Computed values

At the DFT-HSE06 level, a (001)-oriented surface of NiBi2O6 (space group #136) (4.9 Å thick film) (remark: doubtful) shows an electron affinity of 5.2 eV.